First-principles data

r2SCAN+rVV10 predicts that Rb3HCl2 (space group P-3m1) has a hole effective mass m<sub>h</sub>* in the (001) plane of 5.6 mₑ.